Computed values

## aqueous [Ti(H2PO4)(H3PO4)(OH)(H2O)3]²⁺, octahedral, singlet, ligand bound by 2 phosphoryl O, protonated at phosphoryl O ×5; ligand, in any protonation state: phosphate
B3LYP-D4/C-PCM with no outer waters results
shortest bond length from Ti to the ligand's phosphoryl O: 1.878 Å
longest bond length from Ti to the ligand's phosphoryl O: 1.928 Å
bond length from Ti to hydroxide: 1.750 Å
shortest bond length from Ti to water: 2.059 Å
longest bond length from Ti to water: 2.154 Å